Relaxed structures from a DFT study of these cases:
- a bilayer of α-In2Se3-type In2S3 (fourfold side down) on α-In2Se3-type In2S3 (fourfold side up) in AcBbA BcCaB stacking; at +4% biaxial strain, sites lettered from the bottom, anions in capitals
- a bilayer of α-In2Se3-type In2S3 (fourfold side down) on α-In2Se3-type In2S3 (fourfold side up) midway between AcBbA BcCaB and AcBbA CaAbC stacking; at +4% biaxial strain, sites lettered from the bottom, anions in capitals
- a bilayer of α-In2Se3-type In2S3 (fourfold side down) on α-In2Se3-type In2S3 (fourfold side up) in AcBbA AbBcA stacking; at +4% biaxial strain, sites lettered from the bottom, anions in capitals
- a bilayer of α-In2Se3-type In2S3 (fourfold side down) on α-In2Se3-type In2S3 (fourfold side up) sliding from AcBbA BcCaB to AcBbA CaAbC stacking; at +4% biaxial strain, sites lettered from the bottom, anions in capitals
- a bilayer of α-In2Se3-type In2S3 (fourfold side down) on α-In2Se3-type In2S3 (fourfold side up) with its upper layer shifted 1/6 of the cell's long diagonal from AcBbA AbBcA stacking; at +4% biaxial strain, sites lettered from the bottom, anions in capitals
- a bilayer of α-In2Se3-type In2S3 (fourfold side down) on α-In2Se3-type In2S3 (fourfold side up) with its upper layer shifted 5/12 of the cell's long diagonal from AcBbA AbBcA stacking; at +4% biaxial strain, sites lettered from the bottom, anions in capitals

They can include metastable forms, forms that only their symmetry keeps from distorting, and reference structures, such as a clean host or a free molecule. Many lattices were held, and may come from another functional.

A free-standing sheet (2 In and 3 S atoms), relaxed in r2SCAN+rVV10:
5
Lattice="3.4834 -2.0112 0 3.4834 2.0112 0 0 0 21" pbc="T T F"
S 0 0 7.423
In 2.322 0 8.477
S 2.322 0 10.866
In 4.645 0 12.449
S 0 0 13.578

A free-standing sheet (4 In and 6 S atoms), relaxed in r2SCAN+rVV10:
10
Lattice="3.4834 -2.0112 0 3.4834 2.0112 0 0 0 30" pbc="T T F"
S 0 0 6.918
In 4.645 0 8.047
S 2.322 0 9.63
In 2.322 0 12.02
S 0 0 13.073
S 0 0 16.927
In 2.322 0 17.98
S 2.322 0 20.37
In 4.645 0 21.953
S 0 0 23.082

A free-standing sheet (4 In and 6 S atoms), relaxed in r2SCAN+rVV10 with the layers' lateral shift held:
10
Lattice="3.4834 -2.0112 0 3.4834 2.0112 0 0 0 30" pbc="T T F"
S 0.188 0 7.229
In 4.847 0 8.357
S 2.426 0 9.951
In 2.072 0 12.317
S 6.724 0 13.368
S 1.305 0 16.625
In 3.624 0 17.675
S 3.433 0 20.058
In 5.686 0 21.646
S 1.047 0 22.775

A free-standing sheet (4 In and 6 S atoms), relaxed in r2SCAN+rVV10:
10
Lattice="3.4834 -2.0112 0 3.4834 2.0112 0 0 0 30" pbc="T T F"
S 0 0 7.388
In 4.645 0 8.516
S 2.322 0 10.099
In 2.322 0 12.489
S 0 0 13.534
S 2.322 0 16.465
In 4.645 0 17.511
S 4.645 0 19.901
In 0 0 21.484
S 2.322 0 22.613

A free-standing sheet (4 In and 6 S atoms), relaxed in r2SCAN+rVV10 with the layers' lateral shift held:
10
Lattice="3.4834 -2.0112 0 3.4834 2.0112 0 0 0 30" pbc="T T F"
S 6.905 0 7.352
In 4.579 0 8.481
S 2.291 0 10.065
In 2.405 0 12.453
S 0.077 0 13.499
S 2.836 0 16.499
In 5.162 0 17.547
S 5.249 0 19.935
In 0.635 0 21.519
S 2.954 0 22.648

A free-standing sheet (4 In and 6 S atoms), relaxed in r2SCAN+rVV10 with the layers' lateral shift held:
10
Lattice="3.4834 -2.0112 0 3.4834 2.0112 0 0 0 30" pbc="T T F"
S 6.958 0 7.295
In 4.635 0 8.424
S 2.314 0 10.007
In 2.339 0 12.397
S 0.01 0 13.446
S 3.493 0 16.554
In 5.822 0 17.603
S 5.797 0 19.993
In 1.152 0 21.576
S 3.475 0 22.705

A free-standing sheet (2 In and 3 S atoms), relaxed in r2SCAN+rVV10:
5
Lattice="3.4591 -2.0112 0 3.4591 2.0112 0 0 0 21" pbc="T T F"
S 0.014 0 7.413
In 2.326 0 8.475
S 2.302 0 10.864
In 4.595 0 12.452
S 6.905 0 13.587

A free-standing sheet (2 In and 3 S atoms), relaxed in r2SCAN+rVV10:
5
Lattice="3.5078 -2.0112 0 3.5078 2.0112 0 0 0 21" pbc="T T F"
S 7.007 0 7.432
In 2.324 0 8.477
S 2.34 0 10.867
In 4.69 0 12.446
S 0.009 0 13.568

A free-standing sheet (2 In and 3 S atoms), relaxed in rev-vdW-DF2:
5
Lattice="3.5041 -2.0231 0 3.5041 2.0231 0 0 0 21" pbc="T T F"
S 0 0 7.393
In 2.336 0 8.468
S 2.336 0 10.88
In 4.672 0 12.457
S 0 0 13.608

A free-standing sheet (4 In and 6 S atoms), relaxed in rev-vdW-DF2:
10
Lattice="3.5041 -2.0231 0 3.5041 2.0231 0 0 0 30" pbc="T T F"
S 0 0 6.903
In 4.672 0 8.054
S 2.336 0 9.631
In 2.336 0 12.044
S 0 0 13.12
S 0 0 16.88
In 2.336 0 17.956
S 2.336 0 20.369
In 4.672 0 21.946
S 0 0 23.097

A free-standing sheet (4 In and 6 S atoms), relaxed in rev-vdW-DF2 with the layers' lateral shift held:
10
Lattice="3.5041 -2.0231 0 3.5041 2.0231 0 0 0 30" pbc="T T F"
S 0.193 0 7.199
In 4.882 0 8.35
S 2.444 0 9.939
In 2.078 0 12.326
S 6.755 0 13.4
S 1.314 0 16.592
In 3.644 0 17.665
S 3.453 0 20.071
In 5.72 0 21.653
S 1.053 0 22.804

A free-standing sheet (4 In and 6 S atoms), relaxed in rev-vdW-DF2:
10
Lattice="3.5041 -2.0231 0 3.5041 2.0231 0 0 0 30" pbc="T T F"
S 0 0 7.358
In 4.672 0 8.51
S 2.336 0 10.086
In 2.336 0 12.499
S 0 0 13.567
S 2.336 0 16.432
In 4.672 0 17.501
S 4.672 0 19.914
In 0 0 21.491
S 2.336 0 22.642

A free-standing sheet (4 In and 6 S atoms), relaxed in rev-vdW-DF2 with the layers' lateral shift held:
10
Lattice="3.5041 -2.0231 0 3.5041 2.0231 0 0 0 30" pbc="T T F"
S 6.945 0 7.323
In 4.604 0 8.474
S 2.303 0 10.052
In 2.421 0 12.463
S 0.08 0 13.533
S 2.854 0 16.466
In 5.196 0 17.537
S 5.28 0 19.948
In 0.637 0 21.526
S 2.97 0 22.677

A free-standing sheet (4 In and 6 S atoms), relaxed in rev-vdW-DF2 with the layers' lateral shift held:
10
Lattice="3.5041 -2.0231 0 3.5041 2.0231 0 0 0 30" pbc="T T F"
S 6.999 0 7.265
In 4.662 0 8.417
S 2.327 0 9.993
In 2.354 0 12.406
S 0.01 0 13.478
S 3.514 0 16.522
In 5.858 0 17.594
S 5.831 0 20.007
In 1.158 0 21.583
S 3.495 0 22.735

A free-standing sheet (2 In and 3 S atoms), relaxed in rev-vdW-DF2:
5
Lattice="3.4795 -2.0231 0 3.4795 2.0231 0 0 0 21" pbc="T T F"
S 0.011 0 7.383
In 2.337 0 8.466
S 2.315 0 10.878
In 4.625 0 12.459
S 6.949 0 13.616

A free-standing sheet (2 In and 3 S atoms), relaxed in rev-vdW-DF2:
5
Lattice="3.5286 -2.0231 0 3.5286 2.0231 0 0 0 21" pbc="T T F"
S 7.049 0 7.402
In 2.338 0 8.468
S 2.355 0 10.881
In 4.716 0 12.453
S 0.008 0 13.598

A free-standing sheet (2 In and 3 S atoms), relaxed in optB86b-vdW:
5
Lattice="3.4966 -2.0187 0 3.4966 2.0187 0 0 0 21" pbc="T T F"
S 0 0 7.392
In 2.331 0 8.47
S 2.331 0 10.88
In 4.662 0 12.456
S 0 0 13.609

A free-standing sheet (4 In and 6 S atoms), relaxed in optB86b-vdW:
10
Lattice="3.4966 -2.0187 0 3.4966 2.0187 0 0 0 30" pbc="T T F"
S 0 0 6.911
In 4.662 0 8.064
S 2.331 0 9.64
In 2.331 0 12.051
S 0 0 13.13
S 0 0 16.87
In 2.331 0 17.949
S 2.331 0 20.36
In 4.662 0 21.936
S 0 0 23.089

A free-standing sheet (4 In and 6 S atoms), relaxed in optB86b-vdW with the layers' lateral shift held:
10
Lattice="3.4966 -2.0187 0 3.4966 2.0187 0 0 0 30" pbc="T T F"
S 0.273 0 7.253
In 4.959 0 8.405
S 2.489 0 10.004
In 1.961 0 12.362
S 6.635 0 13.44
S 1.326 0 16.542
In 3.652 0 17.618
S 3.438 0 20.02
In 5.696 0 21.602
S 1.04 0 22.754

A free-standing sheet (4 In and 6 S atoms), relaxed in optB86b-vdW:
10
Lattice="3.4966 -2.0187 0 3.4966 2.0187 0 0 0 30" pbc="T T F"
S 0 0 7.358
In 4.662 0 8.511
S 2.331 0 10.088
In 2.331 0 12.498
S 0 0 13.569
S 2.331 0 16.43
In 4.662 0 17.502
S 4.662 0 19.913
In 0 0 21.489
S 2.331 0 22.642

A free-standing sheet (4 In and 6 S atoms), relaxed in optB86b-vdW with the layers' lateral shift held:
10
Lattice="3.4966 -2.0187 0 3.4966 2.0187 0 0 0 30" pbc="T T F"
S 6.926 0 7.325
In 4.59 0 8.478
S 2.295 0 10.056
In 2.421 0 12.464
S 0.085 0 13.536
S 2.845 0 16.463
In 5.18 0 17.536
S 5.271 0 19.945
In 0.639 0 21.522
S 2.966 0 22.675

A free-standing sheet (4 In and 6 S atoms), relaxed in optB86b-vdW with the layers' lateral shift held:
10
Lattice="3.4966 -2.0187 0 3.4966 2.0187 0 0 0 30" pbc="T T F"
S 6.984 0 7.265
In 4.652 0 8.418
S 2.322 0 9.995
In 2.349 0 12.405
S 0.011 0 13.48
S 3.507 0 16.52
In 5.846 0 17.595
S 5.818 0 20.005
In 1.155 0 21.582
S 3.487 0 22.735

A free-standing sheet (2 In and 3 S atoms), relaxed in optB86b-vdW:
5
Lattice="3.4721 -2.0187 0 3.4721 2.0187 0 0 0 21" pbc="T T F"
S 0.014 0 7.382
In 2.336 0 8.468
S 2.308 0 10.877
In 4.613 0 12.458
S 6.932 0 13.617

A free-standing sheet (2 In and 3 S atoms), relaxed in optB86b-vdW:
5
Lattice="3.5211 -2.0187 0 3.5211 2.0187 0 0 0 21" pbc="T T F"
S 7.034 0 7.401
In 2.333 0 8.47
S 2.35 0 10.881
In 4.707 0 12.452
S 0.008 0 13.599

A free-standing sheet (2 In and 3 S atoms), relaxed in LDA:
5
Lattice="3.4446 -1.9887 0 3.4446 1.9887 0 0 0 21" pbc="T T F"
S 0 0 7.448
In 2.296 0 8.504
S 2.296 0 10.882
In 4.593 0 12.421
S 0 0 13.551

A free-standing sheet (4 In and 6 S atoms), relaxed in LDA:
10
Lattice="3.4446 -1.9887 0 3.4446 1.9887 0 0 0 30" pbc="T T F"
S 0 0 7.033
In 4.593 0 8.163
S 2.296 0 9.702
In 2.296 0 12.08
S 0 0 13.14
S 0 0 16.86
In 2.296 0 17.92
S 2.296 0 20.298
In 4.593 0 21.837
S 0 0 22.967

A free-standing sheet (4 In and 6 S atoms), relaxed in LDA with the layers' lateral shift held:
10
Lattice="3.4446 -1.9887 0 3.4446 1.9887 0 0 0 30" pbc="T T F"
S 0.135 0 7.324
In 4.738 0 8.454
S 2.374 0 9.998
In 2.116 0 12.365
S 6.712 0 13.421
S 1.264 0 16.574
In 3.555 0 17.632
S 3.401 0 20.006
In 5.647 0 21.547
S 1.059 0 22.678

A free-standing sheet (4 In and 6 S atoms), relaxed in LDA:
10
Lattice="3.4446 -1.9887 0 3.4446 1.9887 0 0 0 30" pbc="T T F"
S 0 0 7.541
In 4.593 0 8.671
S 2.296 0 10.209
In 2.296 0 12.589
S 0 0 13.64
S 2.296 0 16.358
In 4.593 0 17.412
S 4.593 0 19.791
In 0 0 21.33
S 2.296 0 22.46

A free-standing sheet (4 In and 6 S atoms), relaxed in LDA with the layers' lateral shift held:
10
Lattice="3.4446 -1.9887 0 3.4446 1.9887 0 0 0 30" pbc="T T F"
S 6.828 0 7.502
In 4.528 0 8.633
S 2.261 0 10.172
In 2.379 0 12.549
S 0.078 0 13.602
S 2.811 0 16.395
In 5.113 0 17.451
S 5.189 0 19.829
In 0.621 0 21.368
S 2.915 0 22.498

A free-standing sheet (4 In and 6 S atoms), relaxed in LDA with the layers' lateral shift held:
10
Lattice="3.4446 -1.9887 0 3.4446 1.9887 0 0 0 30" pbc="T T F"
S 6.875 0 7.439
In 4.577 0 8.569
S 2.284 0 10.108
In 2.322 0 12.487
S 0.018 0 13.543
S 3.462 0 16.457
In 5.766 0 17.513
S 5.728 0 19.892
In 1.132 0 21.431
S 3.43 0 22.561

A free-standing sheet (2 In and 3 S atoms), relaxed in LDA:
5
Lattice="3.4205 -1.9887 0 3.4205 1.9887 0 0 0 21" pbc="T T F"
S 0.01 0 7.439
In 2.297 0 8.503
S 2.275 0 10.881
In 4.548 0 12.425
S 6.833 0 13.561

A free-standing sheet (2 In and 3 S atoms), relaxed in LDA:
5
Lattice="3.4687 -1.9887 0 3.4687 1.9887 0 0 0 21" pbc="T T F"
S 6.93 0 7.458
In 2.298 0 8.505
S 2.316 0 10.884
In 4.636 0 12.418
S 0.007 0 13.542

A free-standing sheet (4 In and 6 S atoms), relaxed in r2SCAN+rVV10 with the layers' lateral shift held:
10
Lattice="3.4834 -2.0112 0 3.4834 2.0112 0 0 0 30" pbc="T T F"
S 3.466 1.917 7.262
In 4.626 -0.101 8.39
S 2.309 -0.048 9.976
In 2.35 0.123 12.36
S 3.506 -1.891 13.41
S 3.506 0.382 16.59
In 5.833 0.379 17.64
S 5.792 0.551 20.024
In 1.142 0.604 21.61
S 3.466 0.597 22.738
